{"compound": "AgAuGa2O4", "space_group": "P-6m2", "method": "HSE06", "ε_inf": 5.89, "index of refraction (n)": 2.43, "n_max − n_min": 0.280, "below-gap reflectance": 0.173, "electronic contribution to the polarizability [Å³ per formula unit]": 14.2}
{"compound": "Ag₂ZnNiF₆", "space_group": "P1̄", "method": "r2SCAN+U and HSE06", "ε_inf": 2.71, "ionic contribution to the dielectric constant": 5.91, "index of refraction (n)": 1.64, "n_max − n_min": 0.010, "below-gap reflectance": 0.059, "electronic contribution to the polarizability [Å³ per formula unit]": 10.6}
{"compound": "Lu₂Ge₂O₇", "space_group": "C2/m", "method": "HSE06", "ε_inf": 3.17, "index of refraction (n)": 1.78, "n_max − n_min": 0.037, "below-gap reflectance": 0.079, "electronic contribution to the polarizability [Å³ per formula unit]": 15.0}
{"compound": "BiCrTiO₆", "space_group": "P4₂nm", "method": "r2SCAN+U and HSE06", "ε_inf": 5.86, "ionic contribution to the dielectric constant": 18.7, "index of refraction (n)": 2.42, "n_max − n_min": 0.237, "below-gap reflectance": 0.172, "electronic contribution to the polarizability [Å³ per formula unit]": 15.1}
{"compound": "KZn₂(BO₃)Br₂", "space_group": "R32", "method": "r²SCAN", "ε_inf": 2.56, "ionic contribution to the dielectric constant": 2.30, "index of refraction (n)": 1.60, "n_max − n_min": 0.037, "below-gap reflectance": 0.053, "electronic contribution to the polarizability [Å³ per formula unit]": 16.5}
{"compound": "Y₃ScO₆", "space_group": "Cmc2₁", "method": "r²SCAN", "ε_inf": 4.04, "ionic contribution to the dielectric constant": 11.9, "index of refraction (n)": 2.01, "n_max − n_min": 0.056, "below-gap reflectance": 0.112, "electronic contribution to the polarizability [Å³ per formula unit]": 16.2}
{"compound": "inverse spinel MgGa₂O₄", "space_group": "Imma", "lab value": "MgGa2O4 (spinel, Fd-3m): refractive index 1.869 (single crystal, at 800 nm, ellipsometry)", "method": "r²SCAN", "ε_inf": 3.58, "ionic contribution to the dielectric constant": 6.31, "index of refraction (n)": 1.89, "n_max − n_min": 0.004, "below-gap reflectance": 0.095, "electronic contribution to the polarizability [Å³ per formula unit]": 7.80}
{"compound": "VO₂(M2)", "space_group": "C2/m", "lab value": "VO2 (P21/c): electronic permittivity 9.7, refractive index 2.76 (at 3400 nm)", "method": "HSE06", "ε_inf": 7.36, "index of refraction (n)": 2.71, "n_max − n_min": 0.148, "below-gap reflectance": 0.213, "electronic contribution to the polarizability [Å³ per formula unit]": 4.81}
{"compound": "SnSiS₃", "space_group": "P2₁/c", "method": "r2SCAN and r2SCAN+rVV10", "ε_inf": 6.40, "ionic contribution to the dielectric constant": 11.4, "index of refraction (n)": 2.53, "n_max − n_min": 0.310, "below-gap reflectance": 0.188, "electronic contribution to the polarizability [Å³ per formula unit]": 18.5}
{"compound": "o'-P₂O₅", "lab value": "refractive index 1.545 (orthorhombic, form of density 3.0 g/cm3); P2O5 (orthorhombic (metastable), Fdd2): size of the birefringence 0.044", "method": "HSE06", "ε_inf": 2.58, "index of refraction (n)": 1.61, "n_max − n_min": 0.026, "below-gap reflectance": 0.054, "electronic contribution to the polarizability [Å³ per formula unit]": 6.53}
{"compound": "KH7C3O3", "space_group": "C2/m", "method": "HSE06", "ε_inf": 2.43, "index of refraction (n)": 1.56, "n_max − n_min": 0.022, "below-gap reflectance": 0.048, "electronic contribution to the polarizability [Å³ per formula unit]": 9.21}
{"compound": "C₈HCsN₄O₂", "space_group": "P1̄", "method": "r2SCAN and r2SCAN+rVV10", "ε_inf": 3.04, "ionic contribution to the dielectric constant": 1.82, "index of refraction (n)": 1.74, "n_max − n_min": 0.494, "below-gap reflectance": 0.073, "electronic contribution to the polarizability [Å³ per formula unit]": 21.9}